reactant complex of the gas-phase abstraction W((CH3)3CN)2(N(CH3)2)2 + OH → W(CH3C(CH2)(CH3)N)((CH3)3CN)(N(CH3)2)2 + H2O, total electron spin 1/2
functional: r2SCAN-D4//ωB97X-D3(BJ)
remark: not checked against measurements
relative enthalpy at 298 K (vs. separated reactants): -176.7 kJ mol⁻¹

gaseous AlO2, name: aluminium dioxide
functional: binary-encounter-Bethe (BEB) theory on G0W0 levels//ωB97X-D3(BJ)
remark: not checked against measurements
total electron ionization cross section at 12 eV: 0.276 Å²
total electron ionization cross section at 15 eV: 1.03 Å²
total electron ionization cross section at 20 eV: 2.39 Å²
total electron ionization cross section at 30 eV: 4.21 Å²
total electron ionization cross section at 50 eV: 5.82 Å²
total electron ionization cross section at 70 eV: 6.25 Å²

BeCu (Pm-3m, cubic), (112)[-1-11] shear loading, all other σij = 0
functional: GGA-PBEsol
remark: not checked against measurements
critical engineering shear strain at the stress peak: 29.8 %

(-111) facet of monoclinic HfO2 hydroxylated to 2.3 terminal and 2.3 bridging OH sites per nm², band of the Mo-O stretch of O bonded to Hf and Mo (one mode per cell) at the reacting site after the step O-MoF5* + H2O → O-MoF4(OH)* + HF (earlier: MoF6 binds at O-H and loses F as HF), in-plane cell area of 1.3 nm²
functional: r2SCAN+rVV10
remark: such values missed their lab check in r2SCAN+rVV10; other bonds also changed, which the equation doesn't show; the product may have lower forms
vibrational frequency in the harmonic approximation: 912 cm^-1
harmonic wavenumber with deuterium substituted for hydrogen: 912 cm^-1

the gas-phase dissociative electron attachment e⁻ + Fe(chd)(CO)3 → Fe(CO)3⁻ + chd, chd: 1,3-cyclohexadiene
functional: r2SCAN-D4//ωB97X-D3(BJ)
remark: not checked against measurements; the double hybrid and the other functionals disagree; a ground state's spin is unsure
0 K thermochemical limit for the reaction: 0.83 eV

diamond cubic Si (Fd-3m), S on Si's site next to interstitial Ni, charge +1, spin 1/2, about C1 symmetry, nucleus: Si with 4 Si at 2.35 to 2.37 Å, 4.79 Å from the atom with the most spin
functional: HSE
local spin population from Voronoi analysis: 0.022 electrons
PAW-sphere s spin population of the atom: 0.004 electrons
PAW-sphere p spin population of the atom: 0.007 electrons

W(110), with half a layer of O in threefold hollows (2×1), band of the C-H stretch of CH3 bonded to N (the lower in wavenumber of 2 such; one mode per cell) at the reacting site after the step SiMe3(NMe2) → SiMe3* + NMe2*, 1.1 nm² cell
functional: r2SCAN+rVV10
remark: not checked against measurements; the product may have lower forms
IR intensity per cell with the field normal to the surface: 5.0 km/mol

first intermediate in the aqueous cleavage of the In-O bond of In(OH)2(H2O)-OSi(OH)3 (a cluster model of a silicate of In) by H2O2 (keeping its O-O bond), 3 further explicit waters, etchant at 1 mol/L, a path on which the metal first binds the new group; at this point: with the bond whole and a new group other than water on the metal
functional: ωB97M-V/SMD//B3LYP-D4
In–O(leaving group) Wiberg bond index: 0.40
IAO partial charge of the central In: 1.56 e
partial charge on the leaving oxygen from intrinsic atomic orbital analysis: -1.05 e

elementary step H2O* + F* ⟶ HF* + OH* on F-precovered Ir(211) at 12.8 F per nm², in-plane cell area 1.09 nm²
functional: harmonic transition-state theory on r2SCAN+rVV10//rev-vdW-DF2
remark: the same calculation in rev-vdW-DF2 missed its lab check on clean surfaces' barriers; the layer rearranges into a higher form than its reference, and a lower one may exist
log10 of the forward reaction rate per site in s⁻¹ at unit coverages and 200 °C: 11.9
log10 of the forward reaction rate per site in s⁻¹ at unit coverages and 300 °C: 12.2
log10 of the forward reaction rate per site in s⁻¹ at unit coverages and 400 °C: 12.4

amorphous InGaZnO4 of low density (5.53 g/cm³), O atom (of a hydroxyl; neighbours Zn at 2.03 Å (which has 4 O), Zn at 2.05 Å (4 O), In at 2.47 Å (6 O); H at 0.968 Å; 0.97 Å from the defect) at interstitial H (charge +1; as a hydroxyl; nearest metals Zn at 2.5 Å, Zn at 2.5 Å, In at 2.8 Å, Zn at 3.4 Å and In at 3.5 Å)
functional: LAK with a full core hole on r2SCAN geometries
remark: such values missed their lab check; a learned potential made the glass
O K-edge absorption onset shift relative to the same atom without the defect: 1.34 eV
O K-edge XANES centroid shift (same atom, with defect minus without): 0.76 eV

tetragonal (P42/nmc) Hf0.75Zr0.25O2 with Ge on 6.25% of the cation sites, stress-free, one quasi-random Hf23Zr7Ge2O64 cell
functional: LDA
remark: not checked against measurements
shortest edge length of the pseudo-cubic unit cell: 4.999 angstrom
second-longest pseudocubic lattice parameter: 5.008 angstrom
pseudocubic long-axis length: 5.109 angstrom

AlRh (Pm-3m, cubic), vacancy-assisted Cd migration, on the Al sublattice, in a pair with one Al vacancy
functional: r²SCAN
remark: not checked against measurements; activation energies built on it missed their lab check
migration energy for three-dimensional diffusion: 2.22 eV
highest saddle-point energy for solute jumps, relative to the most stable solute–vacancy pair: 2.22 eV

wurtzite AlN, Ge–Ca complex (Ge_{Al}–Ca_{Al}), charge -1, spin 1/2, about C1 symmetry, nucleus: N with 3 Al at 1.86 to 1.87 Å and 1 Ge at 1.97 Å, 1.97 Å from the atom with the most spin
functional: HSE
remark: this charge is never the stable one
PAW-sphere p spin population of the atom: 0.092 electrons

OH-terminated α-Al2O3(0001) with 15.3 bridging OH nm⁻², band of the Mo-F stretch of F bonded to Mo (the higher in wavenumber of 2 such; one mode per cell) at the reacting site before the step O-H* + O-MoF5* → (O)2MoF4* + HF (earlier: MoF6 binds at O-H and loses F as HF), in-plane cell area of 1.4 nm²
functional: rev-vdW-DF2
remark: not checked against measurements
IR intensity per cell with the field normal to the surface: 78 km/mol

the reaction SiF2CH3* → CH3* + SiF2* on Si-terminated ZrSi2(021) (axes c < a < b)
functional: rev-vdW-DF2
remark: not checked against measurements
reaction energy with each species adsorbed separately: -0.19 eV

gaseous Ti(NMe2)2(OH), name: bis(dimethylamido)(hydroxo)titanium
functional: binary-encounter-Bethe (BEB) theory on G0W0 levels//ωB97X-D3(BJ)
remark: not checked against measurements
total electron ionization cross section at 8 eV: 0.125 Å²
total electron ionization cross section at 10 eV: 0.871 Å²
total electron ionization cross section at 12 eV: 1.90 Å²
total electron ionization cross section at 15 eV: 4.25 Å²
total electron ionization cross section at 20 eV: 9.39 Å²
total electron ionization cross section at 30 eV: 16.7 Å²